Task: estimate the DFT (PBEsol) result for TiTaRu2 (P4/mmm).
Answer: K0 252 GPa

Task: estimate the SevenNet-l3i5 (machine-learned potential) result for ordered Ge0.25Si0.75 (R3m) (under biaxial strain of +0.75% in the (0001) plane).
Answer: energy relative to the unstrained structure 1.273 meV atom⁻¹ and mean in-plane stress σ∥ (positive = tensile) 1.271 GPa

Q: What does DFT (r2SCAN) give for LaTiNO2 (Pmma)?
A: The enthalpy of formation is -3.02 eV per atom.

Q: What does PET-OMat-S+D3(BJ) (machine-learned potential) give for HfZrSn3S5Se5 (P3m1)?
A: The average volume per atom is 23.8 Å³/atom.

Q: What does DFT (PBE) give for SnGe2O6 (C2) (under biaxial strain of -2.4% in the (001) plane)?
A: The me* is 0.40 mₑ.

Task: estimate the DFT (r2SCAN) result for In8AsPSb6 (Imm2) ([100] axis strained by +1.5%, remaining dimensions unchanged).
Answer: energy relative to the unstrained structure 1.774 meV atom⁻¹ and σ (uniaxial, tension positive) 1.147 GPa

Q: What does hybrid DFT (HSE06) give for TiSnS4 (P3m1) (lattice fixed to that of ZrSnS4)?
A: The calculated band gap is 1.25 eV.

Task: estimate the DFT (r2SCAN) result for FeIrNi2 (Pmm2) (at 12 gigapascals).
Answer: density of states within about 0.2 eV of the Fermi energy 0.698 states/eV per atom, spin polarisation in the vicinity of the Fermi level -1.05 % and max. atomic spin moment ms 3.164 Bohr magnetons

Task: estimate the DFT (r2SCAN) result for SnSi2Ge3 (P3m1) (-1.5% uniaxial strain along [1-100], other dimensions held).
Answer: calculated band gap 0.23 eV

Q: What does HSE06@PBE give for ordered GaSe0.5S0.5 (P-6m2)?
A: The calculated band gap is 1.82 eV.

Task: estimate the DFT (r2SCAN) result for Ca3In2 (P4/mbm) (remark: doubtful).
Answer: density of states within about 0.2 eV of the Fermi energy 0.623 states/eV per atom

Q: What does DFT (PBE) give for Cs2SnCl3I3 (R3m)?
A: The mass density is 3.737 g/cc, the mean nearest-neighbour distance is 2.943 Å, the unit-cell parameter a is 8.273 Å, the unit-cell parameter c is 19.60 Å and the average distance from the Sn site to its 6 nearest neighbors is 2.695 Å.

Q: What does DFT (PBEsol) give for GaAl2 (C2/c) (at 12 gigapascals)?
A: The density of states within about 0.2 eV of the Fermi energy is 0.351 states/eV per atom.

Task: estimate the GLLB-SC result for ordered Mg0.5Cd0.5S (R3m) (under biaxial strain of +1.5% in the (10-10) plane).
Answer: calculated minimum direct band gap 3.481 eV

Task: estimate the DFT (PBE) result for Sn2CGe (P-4m2).
Answer: density of states within about 0.2 eV of the Fermi energy 0.185 states/eV per atom and average vF 3.830 10⁵ m/s

Q: What does PET-OMAD-S (machine-learned potential) give for Zn6S3SeTe2 (P3m1)?
A: The c44 is 21.61 GPa.